| Crystal | Space group | Case | Functional | Remark | Formation energy [eV] |
|---|---|---|---|---|---|
| Al$_3$P$_2$As | Pm, no. 6 | neutral arsenic monovacancy (site 1 of 2), 48-site supercell, all Δμ = 0 relative to the elemental phases | r2SCAN | - | 4.39 |
| Ti$_2$CoNi$_2$Si$_4$ | P-3m1, no. 164 | neutral antisite cobalt on the titanium sublattice, 36-site supercell, all Δμ = 0 relative to the elemental phases | SevenNet-l3i5 (machine-learned potential) | - | 1.55 |
| MgLaCoAl$_2$ | P4/mmm, no. 123 | neutral aluminum monovacancy, 30-site supercell, all Δμ = 0 relative to the elemental phases | SOGGA | - | 2.91 |
| Hf$_4$GaN$_2$ | P2$_1$/m, no. 11 | neutral antisite nitrogen on the gallium sublattice, 28-site supercell, all Δμ = 0 relative to the elemental phases | HSE06 | doubtful: it includes the strain energy of another functional's geometry | -1.02 |